Simulation summary

Q: What does DFT-r2SCAN give for an aluminum-on-silicon substitution (AlSi) (site 3 of 3) in Ge5Si3C6 (space group Cm, #8) (substitution level 1/9)?
A: The lattice constant a is 5.589 Å, the lattice constant b is 3.227 Å, the lattice constant c is 19.94 Å, the mean distance from the doped site to its 3 nearest neighbours is 2.055 Å and the change in volume per atom is 0.910 %.

Q: What does DFT-PBEsol give for a neutral hydrogen interstitial defect (H_i) in CsGeO6I (space group P312, #149) (periodic cell with 27 atoms)?
A: The net spin moment of the cell is 1 μB and the largest spin moment on one atom is 0.164 μB.

Task: estimate the SOGGA11 result for the neutral nitrogen vacancy (VN) (site 4 of 4) in Ti4NbCN4 (space group R3m, #160) (periodic cell with 40 atoms).
Answer: density of states within about 0.4 eV of the Fermi level 0.402 states/eV per atom

Q: What does DFT-PBEsol give for the FeZn (1 1 0) surface (space group P4/mmm, #123) (slab thickness = 8.9 Å)?
A: The calculated band gap is 0.00 eV.

Task: estimate the DFT-HSE06 result for the PtAg3Zn4 (1 1 0) surface (space group P4/mmm, #123) (slab thickness = 8.2 Å) (remark: doubtful: it includes the strain energy of another functional's geometry).
Answer: surface energy 1.05 J/m²

Task: estimate the r2SCAN+D4 result for a neutral P interstitial in In2Al3P2As3 (space group C2) (30-atom cell, from the pure elements).
Answer: formation energy 2.95 eV

Task: estimate the DFT-r2SCAN result for a selenium-on-sulfur substitution (SeS) (next to 5 Pb and 1 Sn) in Pb3Sn2S3Te2 (space group Cm, #8) (substitution level 1/9).
Answer: lattice constant a 14.29 Å, lattice constant b 4.338 Å, lattice constant c 11.04 Å, mean distance from the doped site to its 6 nearest neighbours 3.120 Å and change in volume per atom 0.588 %

Task: estimate the r2SCAN+rVV10 result for the CsHO (1 1 0) surface (space group Pnma, #62) (slab thickness = 9.2 Å).
Answer: electron affinity 0.53 eV

Task: estimate the WC result for Mg4Hf3ZrRh4Ga4 (space group P-43m) (remark: doubtful: it includes the strain energy of another functional's geometry).
Answer: formation energy -0.54 eV per atom

Task: estimate the r2SCAN+D3(BJ)-ATM result for LaO (space group I-43m).
Answer: volume 25.9 Å³ per atom

Task: estimate the DFT-HSE06 result for Bi substituting for Ge (site 4 of 9) in SnGe9Si2 (space group Cm) (1 in 27).
Answer: calculated widest gap near the Fermi level 0.335 eV and calculated gap between filled and empty levels 0.000 eV

Task: estimate the DFT (LDA) result for the neutral nitrogen vacancy (VN) (next to 5 Ti and 1 Zr) in ZrTi3N2 (space group Amm2, #38) (periodic cell with 24 atoms).
Answer: density of states within about 0.4 eV of the Fermi level 0.670 states/eV per atom